{"formula": "tetragonal RbKCdO2", "sg": "I4mm", "xc": "GGA-PBEsol", "mean atomic volume [Å^3/atom]": 22.5}
{"formula": "monoclinic CsRbNa2Cu2P2", "sg": "Pm", "xc": "MACE-MPA-0 (machine-learned potential)", "mean atomic volume [Å^3/atom]": 28.0}
{"formula": "SrLaNiO4", "sg": "I4mm", "xc": "GGA-PBEsol", "remark": "doubtful", "mean atomic volume [Å^3/atom]": 12.6}
{"formula": "orthorhombic ZrNb2VN4", "sg": "Imm2", "xc": "r²SCAN", "mean atomic volume [Å^3/atom]": 10.5}